Simulation summary

When tetragonal Zr3Ge (I-4) is calculated with r2SCAN, the DOS at E_F is 1.07 per eV per atom.

When tetragonal Hf2MoRu (P4/mmm) is calculated with r2SCAN, the DOS at E_F is 0.73 per eV per atom.

We ran r2SCAN on ScCu2In (P63/mmc) and found that its DOS at E_F is 0.57 per eV per atom.

We ran r2SCAN on hexagonal TaMnB (P-62m) and found that its DOS at E_F is 0.35 per eV per atom.

We ran r2SCAN on tetragonal Ni3PdAl4 (P4/mmm) and found that its DOS at E_F is 0.37 per eV per atom.

When hexagonal PdCu6Sn (P-6m2) is calculated with r2SCAN, the DOS at E_F is 0.26 per eV per atom.

We ran r²SCAN+rVV10 on tetragonal Ba2RuRhSi2 (P-4m2) and found that its DOS at E_F is 0.45 per eV per atom.

When rhombohedral Zr2BiAs (R3m) is calculated with r2SCAN, the DOS at E_F is 0.088 per eV per atom.

When tetragonal TaCo2Rh (P4/mmm) is calculated with r2SCAN, the DOS at E_F is 0.68 per eV per atom.

When orthorhombic Sr3Ag4In4 (Immm) is calculated with r2SCAN, the DOS at E_F is 0.59 per eV per atom.

We ran r2SCAN on RhPt14Sb (Cmmm) and found that its DOS at E_F is 1.05 per eV per atom.

We ran r2SCAN on rhombohedral MgPd3Al3 (R-3m) and found that its DOS at E_F is 0.41 per eV per atom.